Mn$_{2}$Sr$_{3}$O$_{7}$ (I4/mmm, tetragonal), neutral oxygen-site vacancy (V$_{O}$) (site 3 of 3), 48-atom cell; PBEsol (remark: not the ground state); density of states within about 0.4 eV of the Fermi energy 0.093 states/eV per atom; spin polarization near the Fermi level 63.45 %; net μ$_{spin}$ per cell 25.94 Bohr magnetons; largest on-site spin moment 2.765 Bohr magnetons
Cr$_{2}$SrP$_{2}$ (I4/mmm, tetragonal); AM05; density of states within about 0.4 eV of the Fermi energy 0.699 states/eV per atom; largest on-site spin moment 1.292 Bohr magnetons
MgTi4InC2 (P-6m2), neutral Ti-on-In antisite, 32-atom cell; PBEsol; density of states within about 0.4 eV of the Fermi energy 0.728 states/eV per atom
NbSe2 (P63/mmc), S substituting for Se (site 2 of 2), 1 in 32; rVV10 (remark: doubtful: the cells may differ in a second way, such as a distortion that only some of them made, so their differences needn't come from the stated change); density of states within about 0.4 eV of the Fermi energy 0.639 states/eV per atom
Sc2AlSi2 (P4/mbm), neutral B interstitial, 30-atom cell; mBEEF; density of states within about 0.4 eV of the Fermi energy 0.348 states/eV per atom
AlPd$_{2}$ (Pnma, orthorhombic), platinum substitutional on palladium (Pt$_{Pd}$) (site 2 of 2), 1 in 16; r2SCAN; density of states within about 0.4 eV of the Fermi energy 0.345 states/eV per atom
Ni$_{4}$Co$_{2}$La$_{3}$ (C2/m, monoclinic), yttrium substitutional on lanthanum (Y$_{La}$) (site 2 of 2), 1 in 9; GAM; density of states within about 0.4 eV of the Fermi energy 0.979 states/eV per atom
InTi$_{2}$N MAX phase, zirconium substitutional on titanium (Zr$_{Ti}$), 1 in 16; r2SCAN+SOC; density of states within about 0.4 eV of the Fermi energy 0.506 states/eV per atom
γ-MoC (P-6m2), Pd substituting for Mo, 1 in 18; SOGGA; density of states within about 0.4 eV of the Fermi energy 0.284 states/eV per atom
TiHf$_{7}$C$_{6}$N$_{2}$ (Cm, monoclinic), phosphorus substitutional on nitrogen (P$_{N}$) (site 2 of 2), 1 in 4; r2SCAN+rVV10; density of states within about 0.4 eV of the Fermi energy 0.142 states/eV per atom
Si3C2 (Imm2); MS2; density of states within about 0.4 eV of the Fermi energy 0.082 states/eV per atom
In$_{3}$GaZn$_{8}$La$_{3}$ (P$\bar{1}$, triclinic), middle pair; PBEsol; density of states within about 0.4 eV of the Fermi energy 0.430 states/eV per atom; pair interaction energy (negative = attractive) 0.032 eV